Q: What does PBEsol give for MoRu$_{2}$ (C2/c)?
A: The calculated band gap is 0.00 eV.

Q: What does r²SCAN give for Ta$_{8}$SiC$_{3}$ (P-3m1)?
A: The calculated band gap is 0.00 eV.

Q: What does HSE06 give for BaPdH$_{6}$ (R-3m) (constrained to the SrPdH$_{6}$ lattice)?
A: The calculated band gap is 2.78 eV.

Q: What does HSE12s give for Ba2IrH5 (I4mm)?
A: The calculated band gap is 0.68 eV.

Q: What does PBEsol give for MgPb$_{2}$SSe$_{2}$ (P-3m1)?
A: The calculated band gap is 0.41 eV.

Task: estimate the HSE06 result for AgAuAl2Se4 (I-4).
Answer: calculated band gap 1.68 eV

Task: estimate the LDA result for CdSnTe2 (R-3m).
Answer: calculated band gap 0.00 eV

Task: estimate the HSE03 result for RbCu$_{4}$P$_{3}$ (R-3m).
Answer: calculated band gap 0.00 eV